First-principles data

Sr2FeAuO6 [R-3], (11-20) surface, 11.2 Å film by r2SCAN (remark: not the ground state) → magnetic moment 0.40 Bohr magnetons per atom
CrIr2, (001) film, about 8 Å thick ({0001} on the underlying hexagonal axes), with Au for the outermost Ir by PBEsol (remark: doubtful) → magnetic moment 0.27 Bohr magnetons per atom
Mn₂Fe₄Co [#5] by PBEsol (remark: doubtful: it relaxed to a cell whose proportions differ from the given one's by over 8%) → magnetic moment 0.07 Bohr magnetons per atom
(111) Cs₂UBr₆ surface [#225], 19.1 Å thick by MGGAC → magnetic moment 0.22 Bohr magnetons per atom